Simulation summary

Zr4Mo4Al3Ga (space group No. 38) by DFT (PBEsol) => volume 17.7 Å3/atom
HfPt2Te6 (space group No. 148) by rev-vdW-DF2 => volume 29.3 Å3/atom
SrSb2SnO6 (space group No. 146), +4.5% strain along the [0001] axis, no transverse cell relaxation by HSE12 => calculated E_g (direct) 4.768 eV
InScO3 (space group Imma) by DD-RSH-CAM => calculated E_g (direct) 4.085 eV
Pb5SSe2Te2 (space group R3m) by DFT (r2SCAN) (remark: without LO-TO splitting) => highest optical phonon frequency at Γ 196 cm-1
Ti2Pd3 (space group C2/m) by SG4 => E_form -0.59 eV per atom
RhZn2Ga (space group No. 194) by DFT (r2SCAN) => volume 15.1 Å3/atom
CaWSe2O2 (space group No. 80) by DFT (r2SCAN) (remark: doubtful: the cell and its end members may not have kept one structure) => ΔE_mix vs. I41/a CaWO4 and I41/a CaWSe4 210.2 meV/atom